{"compound": "PtCrTaO6", "space_group": "P42nm", "method": "r²SCAN+U", "magnetization M [μB/atom]": 0.00}
{"compound": "BaCo4InO7", "space_group": "P1", "method": "r²SCAN+U", "magnetization M [μB/atom]": 0.00}
{"compound": "K2NaVF6", "space_group": "R-3m", "method": "r²SCAN+U", "magnetization M [μB/atom]": 0.20}
{"compound": "MnScO3", "space_group": "P21/c", "method": "r²SCAN+U", "magnetization M [μB/atom]": 0.80}
{"compound": "Na3FeO3", "space_group": "P21/c", "method": "r²SCAN+U", "magnetization M [μB/atom]": 0.00}
{"compound": "AgCrP2S6", "space_group": "P2/c", "method": "r²SCAN+rVV10", "magnetization M [μB/atom]": 0.00}
{"compound": "Mg3MnO2(BO3)2", "space_group": "C2/m", "method": "r²SCAN+U", "magnetization M [μB/atom]": 0.21}
{"compound": "Ag2CuMnO4", "space_group": "P2/m", "method": "r²SCAN+U", "magnetization M [μB/atom]": 0.00}